When MgMnAl (space group Imma) is calculated with r2SCAN, the formation energy is -0.12 eV/atom.
When SnTaTi2 (space group Cmcm) is calculated with r2SCAN, the formation energy is -0.30 eV/atom.
We ran r2SCAN on Ni7Pd (space group Fm-3m) and found that its formation energy is 0.04 eV/atom.
When Cs2Ba2O3 (space group R-3m) is calculated with r2SCAN, the formation energy is -2.05 eV/atom.